First-principles data

Within HSE06+D3(BJ), C12F8N4S2 (space group C2/m) is found to have a theoretical band gap of 1.1 eV.